Computed values

the reaction NiCp(NO)* → Ni(NO)* + (Cp)* on Al-terminated NiAl(100) / rev-vdW-DF2 (remark: this method puts whole depositions too far uphill; an adsorbate's ring lies on the surface, and has nearly left its metal) / ΔE_rxn (species adsorbed separately) -0.33 eV
alpha-quartz SiO₂, carbon–carbon defect pair (C_Si–C_Si), most favourable atomic arrangement for each defect charge / r²SCAN (remark: depends on the cell's size; the pair may not be bound; not checked against measurements) / Ω_rel at q = 0 -57.5 Å³ / rate of change of formation energy with (001) in-plane biaxial tensile strain at charge 0 225 meV/% / rate of change of the formation energy with uniaxial-stress tensile strain along [100], q = 0, lowest value over orientations 66 meV/% / strain derivative of the defect formation energy for uniaxial stress along [100] (tensile strain positive), charge state 0, maximum over defect orientations 133 meV/%
the reaction MoCl4* + SiI3* → MoCl3* + SiClI3* on Si-terminated hexagonal MoSi2(10-11) / rev-vdW-DF2 (remark: this method puts whole depositions too far uphill; the surface itself rearranges; an adsorbate has partly split) / ΔE_rxn (species adsorbed separately) 0.41 eV
reactant complex of the gas-phase abstraction Pt(CH3)2(cod) + O → Pt(CH2)(CH3)(cod) + OH, triplet; cod: 1,5-cyclooctadiene / ωB97X-D3(BJ) / interatomic distance R(C-H) for the bond cleaved during the reaction 1.10 Å / C-H Mayer bond order (bond broken by the reaction) 0.94 / r_O–H (bond formed during the reaction) 2.74 Å / MBO of the O–H bond that forms in the reaction 0.00
bare Rh(111), ordered monolayer of the sulfonic acid C6H6O3S (R-SO3H → RSO3* + ½ H2, R = phenyl), 3.22 molecules per nm², 1 per cell / rev-vdW-DF2 / mean number of adsorbate–substrate bonds 3 per molecule / average distance from the adsorbate's O to the surface Rh atoms it is bonded to 2.21 Å
a-Ga-Zn-O (cation ratio Ga:Zn = 2:1), O atom (bonded to 2 Ga and 2 Zn at 1.88 to 2.16 Å), melt-quench model no. 5, without defects / HSE06 on r2SCAN geometries (remark: such values missed their lab check; a learned potential made the glass) / ¹⁷O QCC (C_Q) 3.70 MHz
bare (111)-oriented iridium surface, ordered monolayer of the phosphonic acid C6H6F9O3P (R-PO(OH)2 → RPO3H* + ½ H2, R = 1H,1H,2H,2H-perfluorohexyl) / r2SCAN+rVV10 on rev-vdW-DF2 geometries (remark: this kind of calculation missed its lab check) / molecular areal density of lowest energy per molecule (candidates 2.24, 2.62 and 3.14) 3.14 molecules/nm²
dissociative electron capture by gaseous WCl₃Br₂ to give WCl₃Br⁻ and atomic bromine / CCSD(T)//ωB97X-D3(BJ) (remark: not checked against measurements; some of this molecule's thresholds have a large triples correction) / thermodynamic threshold energy at 0 K -0.22 eV
bulk ZrF4 (C2/c), etch reaction ZrF4(s) + CH3COOH(g) → ZrF3(CH3COO)(g) + HF(g) / ωB97M-V//r2SCAN+rVV10 (remark: only r2SCAN+rVV10 has a lab check's verdict) / overall reaction energy, normalized per atom removed 2.71 eV
CuYP₂S₆ (monolayer, CuInP₂S₆-type), lowest-energy structure from a 1×2 supercell search, polar-phase lattice, space group P21 / r2SCAN+rVV10 (remark: not checked against measurements; only roughly relaxed, and may have returned to the polar or another known form) / energy difference ΔE vs. the polar structure -62 meV per 10-atom cell / magnitude of the dipole potential step across it 0.00 V / vertical centre-to-centre distance between the highest and lowest atoms 3.72 Å
MFM capacitor at V = 0 (film: Pca21 HfO₂ (001), both electrodes: TiC (111) with C termination), 8 cation planes thick, rock-salt TiC strained to fit the film, single domain, polarization counted from cubic fluorite / r2SCAN+rVV10 (remark: this method missed its lab check; an electrode reconstructed; an interface reacted; includes any change in the interface's bonding) / Φn(P away from electrode) − Φn(P toward electrode) -1.19 eV / effective screening length of the electrodes -0.076 Å
hexagonal GaN, beryllium–calcium defect pair (Be_Ga–Ca_Ga), charge -1, spin 1/2, about C1 symmetry, nucleus: Ga with 4 N at 1.94 to 1.96 Å, 4.46 Å from the atom with the most spin / HSE06 / spin density integrated over the atom's Voronoi cell 0.010 electrons / site-projected net spin of s character (PAW sphere) 0.002 electrons / p-projected spin magnetization within the atom's PAW sphere 0.009 electrons / Nd↑ − Nd↓ in the atom's PAW sphere 0.002 electrons
monoclinic HfO₂ (No. 14), fluorine–niobium defect pair (F_O–Nb_Hf), charge -1, spin 1/2, on the O site with 3 Hf at a mean 2.08 Å, about C1 symmetry, nucleus: Hf with 7 O at 2.05 to 2.26 Å, 5.69 Å from the atom with the most spin / HSE06 (remark: hardly checked against measurements for such a metal; this charge is never the stable one; the isotropic part lacks core polarization) / isotropic component of the ¹⁷⁷Hf hyperfine tensor -6.29 MHz / axial part (A∥ − A_iso)/2 of the ¹⁷⁷Hf hyperfine tensor 0.19 MHz
a-In-Zn-O (cation ratio In:Zn = 5:1), In atom (neighbours O at 2.03, 2.08, 2.10, 2.13 and 2.23 Å; nearest metal In at 3.26 Å; 2.76 Å from the defect) at interstitial H (charge 0; as H on metal; nearest metals Zn at 1.8 Å, In at 2.2 Å, In at 2.8 Å, In at 3.0 Å and Zn at 3.1 Å) / HSE06 on r2SCAN geometries (remark: a learned potential made the glass; the structure isn't a minimum in HSE06; this form is never the stable one in HSE06) / spin-up minus spin-down s-electron count in the atomic PAW sphere -0.002 electrons / p-projected spin density integrated over the atomic PAW sphere -0.002 electrons / atomic d spin population ρd within the PAW radius 0.001 electrons
initially bare InP(110), after adsorbing 1.4 Br per nm², reaction HBr(g) → Br(surface) + 1/2 H2(g), 1.47 nm² cell / RPBE//r2SCAN+rVV10 (remark: r2SCAN+rVV10 missed its lab check on metals) / mean reaction energy between zero coverage and this coverage -0.56 eV
SiO₂/GaN(1-100) interface, Ga atom (bonded to 1 O at 1.84 Å, 2 N at 2.00 to 2.03 Å and 1 Ga at 2.61 Å; 1.8 Å from the defect's centre; 0.8 Å into the GaN from the interface) at an N vacancy (charge -1; 0.6 Å into the GaN from the interface) in a stack / PBEsol ΔSCF on HSE06 geometries (remark: atoms' shifts narrowly missed their lab check; one small model of the interface) / defect-induced shift in the Ga 2p binding energy of the same atom -1.07 eV / Ga 2p initial-state shift referenced to the same atom without the defect -0.56 eV / core-hole screening contribution to the Ga 2p shift with respect to the same atom in the absence of the defect -0.51 eV
amorphous phase of In-Ga-Zn-O with 1:3:6 cation stoichiometry, O atom (bonded to 4 Zn; 3.63 Å from the defect) at an O vacancy with one H 3.7 Å away (charge -1; as H on metal; the missing O was bonded to 1 Ga and 3 Zn; the metals nearest to the vacant site are Ga at 1.3 Å, Ga at 1.7 Å, Zn at 2.3 Å, Zn at 3.3 Å and Zn at 3.4 Å) / LAK on r2SCAN geometries (remark: such values missed their lab check; a learned potential made the glass; metals trap two of the electrons, and in HSE06 such forms are almost never as stable as charge +1) / ¹⁷O QCC (C_Q) 2.22 MHz
amorphous In-Zn oxide (In:Zn = 1:5), O atom (neighbours Zn at 1.93 Å (which has 4 O), Zn at 2.04 Å (4 O), Zn at 2.07 Å (4 O), In at 2.18 Å (5 O)), defect-free, quenched sample 3, 1 eV broadening, energy scale calibrated to ZnO's measured peak / LAK with a full core hole on r2SCAN geometries (remark: not checked against measurements; a learned potential made the glass) / maximum cross-section σ_max of the 1st of 5 O K-edge absorption peaks 0.84 Mb / absolute height of the 2nd of 5 peaks in the oxygen K-edge absorption spectrum 0.77 Mb / σ_peak (O K-edge XAS, peak 3 of 5) 0.55 Mb / maximum cross-section of the 4th of 5 peaks in the O K-edge absorption spectrum 0.51 Mb / maximum cross-section of the 5th of 5 peaks in the O K-edge absorption spectrum 0.39 Mb
zinc-blende GaP (F-43m), Zn migration by the interstitial mechanism, path: the lowest for long-range travel, charge 0 / r²SCAN (remark: not checked against measurements) / migration energy 1.09 eV
CH₃C(CH₂)O* dissociation to CH₃C(CH)O* + H* at the (110) surface of tungsten / rev-vdW-DF2 / C-H bond length in the transition state (breaking bond) 1.53 Å / ν‡ (magnitude of the imaginary frequency, fixed slab) 1078 cm⁻¹ / net adsorbate charge at the transition state from Bader analysis -1.26 e / ZPE correction to the forward barrier -0.12 eV
Mo(110) with no preadsorbed species, band of the symmetric Mo-F stretch of F bonded to three Mo (2 modes per cell) at the reacting site before the step WF4* → WF3* + F* (earlier: WF6 dissociates at its bond to F, then the fragment gives F to the face), cell area 1.1 nm² / r2SCAN+rVV10 (remark: such values missed their lab check in r2SCAN+rVV10) / lowest harmonic frequency in the band 409 cm⁻¹ / highest harmonic frequency in the band 419 cm⁻¹
diffusion of the Ni vacancy along the coincidence interface of Pnma NiSi(010) with two sheets of graphene, commensurate 4:21 surface cells, θ = 12.6°, ε(graphene) = 2.4%, 1% / r2SCAN+rVV10 (remark: the same calculation in r2SCAN missed its lab check; an idealized interface; may depend on the cell's width) / defect segregation energy, E_seg, from the NiSi bulk to the boundary (negative for attraction) -1.46 eV
a-In-Zn-O (cation ratio In:Zn = 1:1), O atom (bonded to 1 In and 2 Zn at 1.84 to 2.09 Å), melt-quench model no. 5, without defects / HSE06 on r2SCAN geometries (remark: such values missed their lab check; a learned potential made the glass) / ¹⁷O QCC (C_Q) 5.29 MHz
β-Si₃N₄(0001) at 6.0 Si-H/nm² plus 6.0 NH/nm², etch step (*N)2(*NH)SiH + HF(g) → (*N)2SiHF···*NH2 (HF adding across the Si-N back bond (to *NH)), 1.50 nm² surface cell / HSE06-D3(BJ)//r2SCAN+rVV10 with a ωB97M-V cluster correction (remark: not checked against measurements) / pre-reaction adsorption energy (negative = favorable) -0.46 eV / relative energy of the product (separated reactants = 0) 0.05 eV
second intermediate in the aqueous cleavage of the Si-Si bond of SiH-Si at a corner of a ten-atom cage cut from silicon and capped with H, as on a (111) face (a cluster model of silicon) by water (helped by H3PO4), 3 further explicit waters, etchant at 1 mol/L, associative path; at this point: with the bond broken and a new group on the center / ωB97M-V/SMD//B3LYP-D4 / IAO net charge q(Si) of the central atom 0.68 e / IAO charge on the leaving Si -0.25 e / Si-O Wiberg bond order (new bond) 0.72
slab model of the orthorhombic Pca21 Hf₀.₅Zr₀.₅O₂ (111) surface (free-standing, 6 cation layers), polar axis c, Hf and Zr in alternate planes, with 1 × (OH⁻ added on the positive face and H⁺ added on the negative face), doped with 1 Si for Hf per 45 Å² cell, dopants in the outermost cation layer at the polarization's positive face / r2SCAN+rVV10 (remark: not checked against measurements) / Si solution energy E_sol (α-cristobalite as source, monoclinic HfO₂ as by-product) 0.723 eV per Si
Zn₂SnO₄ (P₄₁₂₂):Ti_Zn 12.5%, 3.1×10²¹ cm⁻³, neutral dopant in a periodic supercell, site coordinated by 6 O, undoped r2SCAN lattice parameters, without SOC / r²SCAN (remark: not checked against measurements; the mass is rough, as the band is strongly mixed) / band velocity at EF normalised to the undoped value after correction for band folding by the dopant array 0.84
HfS₂ (P-3m1) with 2.08% of the Hf sites occupied by Re (3.1×10²⁰ cm⁻³), layered bulk, periodic dopants (q = 0), undoped r2SCAN+rVV10 cell, w/o SOC / LAK on r2SCAN+rVV10 geometries (remark: not checked against measurements) / projection of the CBM state onto Re 10 % / CBM exchange splitting ΔEex (minority − majority) -0.081 eV
clean Si₀.₅Ge₀.₅(100)-p(2×2) surface with buckled dimers, one impact of a neutral 15 eV Ar atom, along the surface normal, targeted 0.1 Å off the highest Si atom, path 0.10 Å from Si (0.9 Å deep) and 1.97 Å from Ge (3.1 Å deep), 0 K slab, depth zero at the host's highest atom, positive downward / r2SCAN molecular dynamics (remark: one trajectory, not a mean) / projectile depth at 61.9 fs -0.34 Å / projectile depth at 84.9 fs -0.57 Å / projectile depth at 126.9 fs -1.18 Å / projectile depth at 168.9 fs -1.89 Å / projectile depth at 210.9 fs -2.83 Å / projectile depth at 252.9 fs -3.89 Å
hydroxylated hexagonal La2O3(0001), with 10.0 OH per nm², Si atom (in Cl2HSi; bonded to H and 2 Cl, and to O of the surface) of reacted SiHCl3 (split into Cl2HSi (on O) and Cl (on La)), coverage 0.83 per nm² / PBEsol ΔSCF on r2SCAN+rVV10 geometries (remark: its lab check passed, but had no case like this; one of several forms of this termination; the surface is metastable, as it has a lower form; other products may be lower; a little less sure, as it converged slowly) / Si 2p3/2 core ionization energy (relative to the vacuum level of the surface with no adsorbate, calibrated using one experimental peak) 106.22 eV
adsorbate-free RuAl(110), ordered monolayer of the carboxylic acid C19H38O2 (R-COOH → RCOO* + ½ H2, R = octadecyl), coverage 3.19 molecules nm⁻², 2 per surface cell / rev-vdW-DF2 (remark: this kind of calculation missed its lab check; r2SCAN+rVV10's magnetism here may be an artefact; such tilts were far too large) / average tail tilt angle from the surface normal 57 degrees
Ti₂N (No. 136), indium in an interstitial position / optB86b-vdW on r2SCAN geometries (remark: not checked against measurements; a lower, disordered structure isn't counted) / solution energy of In relative to bulk In 6.37 eV